{"formula": "Al2NiCo", "case": "(110) thin film, thickness t ≈ 8 Å", "xc": "PBE", "average DOS within approximately ±0.2 eV of the Fermi level [states/eV per atom]": 0.623}
{"formula": "2H-SnS2", "sg": "P-3m1", "case": "sheet, 2 layers", "xc": "HSE06", "theoretical Eg [eV]": 2.4, "experimental value": "SnS2 (P-3m1): band gap = 2.27 eV (monolayer)"}
{"formula": "w-boron nitride", "case": "(11-20) surface plane, 6.4 Å slab", "xc": "LDA", "surface energy γ [J/m²]": 2.9}
{"formula": "Mo3WTe2S6", "sg": "#6", "xc": "rev-vdW-DF2", "ΔHf [eV/atom]": -0.8}
{"formula": "TaSiC2", "sg": "#156", "xc": "r2SCAN", "remark": "doubtful: it includes the strain energy of another functional's geometry", "ΔHf [eV/atom]": -0.1}
{"formula": "graphite (C)", "sg": "P63/mmc", "case": "neutral C vacancy (site 2 of 2), 48-atom cell", "xc": "rev-vdW-DF2", "remark": "doubtful", "net spin magnetization integrated over the cell [μ_B]": 0.229, "largest single-site spin moment (m_max) [μ_B]": 0.041}
{"formula": "ordered Ta0.5Nb0.5N", "sg": "#187", "case": "neutral antisite Nb on the Ta sublattice (Nb_Ta), 48-atom simulation cell", "xc": "r2SCAN", "mean radial shift ⟨Δr⟩ of the defect's first neighbours (negative if inward) [angstrom]": 0.015, "largest displacement magnitude among host-lattice atoms [angstrom]": 0.017}
{"formula": "wurtzite gallium nitride", "case": "Mg on the Ga site (Mg_Ga), 1 of 18 replaced", "xc": "PBEsol", "lattice parameter a [angstrom]": 3.187, "unit-cell parameter c [angstrom]": 5.201, "mean dopant-site bond length (CN = 4) [angstrom]": 2.042, "volume change per atom [%]": 0.705}
{"formula": "Si3H", "case": "atomically thin sheet, Br-terminated in place of the outermost H", "xc": "PBEsol", "EA [eV]": 4.5}
{"formula": "ordered Hg0.25Zn0.75S", "sg": "#6", "case": "P on the S site (P_S) (site 3 of 4), biaxial ε∥ = +2% in (010) ∥ {11-20}_hex of the parent lattice, 1 of every 16", "xc": "PET-OMat-S (machine-learned potential)", "substitution energy E_sub [eV]": 1.8}
{"formula": "AlIn5P6", "sg": "#6", "case": "Hg on the In site (Hg_In) (site 2 of 5), 1 of 10 replaced", "xc": "r2SCAN", "remark": "doubtful: it includes the strain energy of another functional's geometry", "substitution energy E_sub [eV]": 1.8}
{"formula": "CaSrC2O6", "sg": "#26", "xc": "TPSS", "conduction-band effective mass [m_0]": 2.65}
{"formula": "CoCuSi2", "case": "(010) film, about 12 Å thick (on the ordered crystal's own axes), with Au for the outermost Cu", "xc": "PBE", "work function Φ [eV]": 4.3}
{"formula": "dicobalt boride", "sg": "#140", "case": "(101) surface plane, 8.1 Å slab", "xc": "PBE", "surface energy γ [J/m²]": 2.7}
{"formula": "TaVC2", "sg": "#166", "case": "Mo on the vanadium site (Mo_V), doped with 14.3% molybdenum", "xc": "PBEsol", "average DOS within approximately ±0.4 eV of the Fermi level [states/eV per atom]": 0.429}
{"formula": "antimony phosphate", "case": "atomically thin sheet", "xc": "r2SCAN", "mean NN distance [angstrom]": 1.608, "thickness between the outermost atoms [angstrom]": 3.147, "lattice parameter a [angstrom]": 4.831, "b-axis length [angstrom]": 6.702, "P–neighbour distance averaged over the 4 closest atoms [angstrom]": 1.536}